DFT results

rhombohedral InBiSe$_{3}$ [R3m, #160] | r²SCAN+D4 (remark: doubtful: it includes the strain energy of another functional's geometry) | formation energy per atom: -0.55 eV atom⁻¹
BeHg2Zn2Te5 [R3m] | PBE | formation energy per atom: -0.26 eV atom⁻¹
Nb4S5Te3 [Cm] | LDA (remark: doubtful: it includes the strain energy of another functional's geometry) | formation energy per atom: -1.00 eV atom⁻¹
CoAgAs4 [P21/c] | PBE | closest atom–atom distance: 2.339 angstrom
Hg2ZnTeS2 [Cm], neutral Te-on-Zn antisite, 30-atom cell | LDA (remark: doubtful) | cell spin magnetic moment: 0.248 μ_B | maximum site-projected spin moment: 0.112 μ_B
Sc3InN4 [R-3m], (11-20) surface, 8.1 Å film | LDA (remark: doubtful: it includes the strain energy of another functional's geometry) | surface energy γ: 2.73 J/m2
trigonal AlRhTh [P31m, #157], neutral Rh-site vacancy (next to 6 Al and 3 Th), 27 atoms per supercell | PBEsol | near-Fermi-level density of states (DOS, window half-width ≈ 0.4 eV): 0.703 states/eV per atom
monoclinic zirconium titanate (ZrTiO$_{4}$) [P2/c, #13], (001) slab, 10.2 Å thick | PBEsol | IP: 6.14 eV
rhombohedral AlGaPSb [R3m, #160], O-for-P substitution, 1 of 7 replaced | r2SCAN | near-Fermi-level density of states (DOS, window half-width ≈ 0.4 eV): 0.117 states/eV per atom
rhombohedral GaScMgO$_{4}$ [R3m, #160], (11$\bar{2}$0) slab, 8.2 Å thick | PBEsol | calculated minimum direct energy gap: 3.048 eV
monoclinic Bi$_{4}$Te$_{3}$SSe$_{2}$ [Pm, #6] | PBE+D3(BJ) | calculated bandgap: 0.52 eV
trigonal Ga$_{3}$InS$_{4}$ [P3m1, #156], Br-for-S substitution (site 3 of 4), 1 of 16 replaced | HSE06 | calculated largest gap near E$_{F}$: 1.242 eV | calculated occupied-unoccupied gap: 0.000 eV
trigonal Nb$_{2}$Ta$_{2}$BC [P$\bar{3}$m1, #164] | rev-vdW-DF2 (remark: doubtful: it includes the strain energy of another functional's geometry) | formation energy per atom: -0.46 eV atom⁻¹
SiO2, (001) film, about 9 Å thick, with Te for the outermost O | PBE | IP: 5.65 eV
trigonal B$_{2}$NP [P3m1, #156], (11$\bar{2}$0) slab, 4.3 Å thick | HSE06@PBE | calculated bandgap: 1.03 eV
orthorhombic Al$_{2}$Ga$_{3}$As$_{5}$ [Imm2, #44], (100) slab, 8.1 Å thick | HSE06@PBE | CBM depth below vacuum: 3.76 eV
NbCo2Al [P4/mmm], neutral Co-on-Nb antisite, 32-atom cell | PBEsol | average outward movement of the atoms coordinating the defect site: -0.093 angstrom | maximum atomic displacement in the host lattice: 0.192 angstrom
rhombohedral SnGe$_{7}$Si$_{2}$ [R3m, #160] | r2SCAN | near-Fermi-level density of states (DOS, window half-width ≈ 0.4 eV): 0.038 states/eV per atom
orthorhombic MoWSe$_{4}$ [Pmma, #51], two-dimensional crystal, 1-layer-thick film | PET-OMAD-S+D3(BJ) (machine-learned potential) | cleaving energy: 0.89 J/m2
trigonal WSSe [P3m1, #156] | PBE+SOC | orientationally averaged effective hole mass (harmonic average): 1.011 mₑ
monoclinic Cd$_{2}$ZnMg$_{4}$O$_{7}$ [Cm, #8] | PBEsol (remark: doubtful: it includes the strain energy of another functional's geometry) | formation energy per atom: -2.05 eV atom⁻¹
tetragonal Ag$_{2}$KAsO$_{4}$ [I$\bar{4}$2m, #121], (100) slab, 14.7 Å thick | r2SCAN | CBM depth below vacuum: 4.53 eV
orthorhombic Hf$_{2}$SrBaO$_{6}$ [Cmmm, #65], neutral Hf-site vacancy, 30 atoms per supercell | r²SCAN+D3(BJ)-ATM | cell spin magnetic moment: 4 μ_B | maximum site-projected spin moment: 0.661 μ_B
monoclinic Pt$_{2}$Sn$_{2}$S$_{7}$Se [Cm, #8] | PET-OMat-S+D3(BJ) (machine-learned potential) | volume: 20.9 Å³ per atom
monoclinic GeSiO$_{4}$ [Pc, #7] | PBEsol | volume: 15.0 Å³ per atom
alpha-magnesium antimonide, In-for-Mg substitution (6-fold site), -1.5% biaxial strain in the (0001) plane, 1/27 doping | PBEsol | lattice parameter along the a axis: 4.484 angstrom | c: 7.270 angstrom | average nearest-neighbor distance at the 6-coordinate dopant site: 3.094 angstrom | volumetric strain based on volume per atom: 0.585 %
trigonal Nb$_{4}$CP$_{3}$ [P3m1, #156], S-for-P substitution (site 3 of 6), 5.56% S substitution | LDA | near-Fermi-level density of states (DOS, window half-width ≈ 0.4 eV): 0.445 states/eV per atom
tetragonal PdCoFe$_{2}$ [P4/mmm, #123], (110) slab, 7.8 Å thick | PBE | WF: 4.62 eV
trigonal TiHfS$_{2}$Se$_{2}$ [P$\bar{3}$m1, #164] | vdW-DF-cx | near-Fermi-level density of states (DOS, window half-width ≈ 0.4 eV): 0.224 states/eV per atom
trigonal AlSc$_{2}$Y$_{3}$N$_{6}$ [P3m1, #156], neutral N-site vacancy (site 5 of 6), 36-atom supercell, referenced to the pure elements | PBE | E$_{f}$: 3.17 eV
B2 AlCo [Pm-3m] | rSCAN (remark: doubtful) | near-Fermi-level density of states (DOS, window half-width ≈ 0.4 eV): 0.388 states/eV per atom
cubic Co$_{4}$NbTa [F$\bar{4}$3m, #216] | PBE | near-Fermi-level density of states (DOS, window half-width ≈ 0.4 eV): 1.524 states/eV per atom | near-E$_{F}$ spin polarization: -7.91 % | maximum site-projected spin moment: 0.270 μ_B